Computed values

CN overlayer on Mo(111), 1.2 nm² cell by r2SCAN+rVV10//rev-vdW-DF2 (remark: the surface itself rearranges) → mean formation energy per adsorbate (11.6 per nm², against CH4(g), NH3(g) and H2(g)) 1.84 eV, mean formation energy per adsorbate (15.0 per nm², against CH4(g), NH3(g) and H2(g)) 2.18 eV
SiCl3OC(CH3)(CHC(CH3)(O)) adsorbed on Si-terminated MnP-type RhSi(011) (axes b < a < c) by optB88-vdW//rev-vdW-DF2 (remark: the same calculation in rev-vdW-DF2 missed its lab check on binding energies; a lower, chelated state may have been missed) → harmonic free energy of adsorption at 10 Pa (200 °C) -0.80 eV, harmonic free energy of adsorption at 10 Pa (300 °C) -0.48 eV, harmonic free energy of adsorption at 10 Pa (400 °C) -0.18 eV
Si–N bond scission by aqueous HF/HCl in the SiN_x model cluster SiF3-N(SiH3)2, 3 further explicit waters, etchant at 1 mol/L, its parts already together, associative path by B3LYP-D4/C-PCM (remark: this method missed its lab check; ωB97M-V's Si-N barriers are far below those from measured etch rates) → Gibbs energy rise at 25 °C (between the two points that set ωB97M-V's barrier) 45.6 kJ/mol
gas-phase reaction CH2CHOH → C2H2 + H2O by rev-vdW-DF2//PBE0-D3(BJ) (remark: not checked against measurements) → reaction enthalpy at 298 K 136.2 kJ/mol
polar orthorhombic (Pca21) Hf0.5Zr0.5O2 with Y on 12.5% of the cation sites and compensating vacancies on 3.12% of the O sites, (111) film at +2% biaxial strain, one quasi-random Hf14Zr14Y4O62 cell, single domain, axis 1 the long one and 3 along the polarization as counted from fluorite by r2SCAN meta-GGA (remark: not checked against measurements; the polar phase is strongly distorted) → elastic constant C44 62 GPa, elastic constant C55 40 GPa, elastic constant C66 68 GPa
monoclinic HfO2 (space group P21/c), interstitial F, charge -1, C1 symmetry, atom: the defect's F, with 3 Hf and 6 O as neighbours by HSE06 at r2SCAN's lattice → single-atom (Einstein) wavenumber (stiffest axis, with all other atoms held) 473 cm-1
p(2×2)-O/Ir(111) (0.25 ML, fcc hollow), C atom (bonded to 3 H and S) of intact adsorbed MeSH, coverage 0.98 per nm² by r2SCAN ΔSCF on r2SCAN+rVV10 geometries (remark: its lab check passed, but had no case like this) → core-level C 1s binding energy (from the Fermi level, calibrated to one measured line) 284.75 eV
Ir(cyclo[C(CHCH3)CHCHCHCH]) adsorbed on Al/Ir-terminated IrAl(110) by rev-vdW-DF2 → shortest bond from adsorbate Ir to surface Al 2.38 Å, shortest bond from adsorbate Ir to surface Ir 2.55 Å, shortest bond from adsorbate C to surface Ir 2.21 Å, Ir-C bond length within the adsorbate 2.09 Å, longest C-C bond length within the adsorbate 1.52 Å